Simulation summary

Q: What does DD-r2SCAN give for Zr on La's site next to a vacancy of O in hexagonal La2O3 (P-3m1) (in its lowest form at each charge) (remark: its two charges lie on unlike sites or axes; not checked against measurements)?
A: The transition level above valence band (+2/+1) is 4.70 eV, the pressure coefficient of the transition level's height above the valence band (+2/+1) is 29 meV/GPa and the pressure coefficient of the transition level's depth below the conduction band (+2/+1) is -26 meV/GPa.

Q: What does HSE06 give for interstitial C near the SiO₂/4H-SiC interfaces on both polar faces (model 3) (1.9 Å into the 4H-SiC from interface 1, the Si face, (0001), of 4H-SiC against SiO2, bonded to 1 C + 2 Si at charge +2, bonded to 4 Si at charge -2, Fermi level at the VBM of 4H-SiC, against graphite) (remark: one site in one model; its depth differs with its charge; not checked against measurements)?
A: The formation energy (charge +2) is 3.90 eV and the formation energy (charge +1) is 4.52 eV.

Q: What does binary-encounter-Bethe (BEB) theory on G0W0 levels//ωB97X-D3(BJ) give for gaseous MgCl(NEt2) (name: chloro(diethylamido)magnesium) (remark: not checked against measurements)?
A: The total electron-impact ionization cross section at 8 eV is 0.0128 Å², the total electron-impact ionization cross section at 10 eV is 0.426 Å², the total electron-impact ionization cross section at 12 eV is 1.09 Å², the total electron-impact ionization cross section at 15 eV is 3.50 Å², the total electron-impact ionization cross section at 20 eV is 8.22 Å² and the total electron-impact ionization cross section at 30 eV is 14.8 Å².

Q: What does LAK on r2SCAN geometries give for an O atom (bonded to 2 Ga; 2.50 Å from the defect) at an O vacancy (charge +2; the missing O was bonded to 3 Ga; nearest metals Ga at 2.0 Å, Ga at 2.1 Å, Ga at 2.7 Å, Ga at 2.7 Å and Zn at 3.2 Å) in amorphous Ga-Zn mixed oxide with a molar Ga-to-Zn ratio of 5:1 (remark: such values missed their lab check; a learned potential made the glass; the sign means little, as η is near 1)?
A: The quadrupole coupling C_Q of ¹⁷O is -4.20 MHz.